InAl3As4 (space group P-43m), boron interstitial defect, ordered structure, atoms exchanged with the bulk elements by hybrid DFT (HSE06) (remark: a lower state may be missing; not checked against measurements) => formation energy with Fermi level in mid gap 3.80 eV, most stable charge with Fermi level in mid gap 1 e, formation energy with Fermi level at valence band top (charge +3) 2.57 eV, formation energy with Fermi level at valence band top (charge +1) 2.73 eV, formation energy with Fermi level at valence band top (charge -1) 5.60 eV